a 5-layer stack of WSe2 in AbA CaC BcB CbC BaB stacking, sites lettered from the bottom, anions in capitals
functional: r²SCAN+rVV10
remark: not checked against measurements
mean electrostatic potential at layer 5's atoms minus layer 4's (from the bottom): -53.9 mV
electron transfer upward from layer 4 to layer 5: 1.49 ×10¹² cm⁻²

MoCl5 surface species on a Mo3Si(110) slab with silicon termination
functional: RPBE//rev-vdW-DF2
remark: the same calculation in rev-vdW-DF2 missed its lab check
adsorption energy (negative if bound): -2.01 eV
formation energy (against Mo(s), HCl(g) and H2(g)): -2.50 eV

wurtzite AlN with Gd on 33.3% of the cation sites, (0001) film at +1% biaxial strain, one quasi-random Al32Gd16N48 cell, uniform polarization reversal through the layered hexagonal structure
functional: LDA
remark: not checked against measurements
switching barrier: 301.3 meV per formula unit
energy of the reversed state relative to the start, with the dopants left in place: 1.7 meV per formula unit

amorphous oxide with a metal composition of In:Ga:Zn = 1:1:4, O atom (bonded to 1 In and 3 Zn at 1.97 to 2.42 Å), defect-free, quenched sample 1
functional: HSE06 on r²SCAN geometries
remark: such values missed their lab check; a learned potential made the glass
quadrupole coupling C_Q of ¹⁷O: -2.69 MHz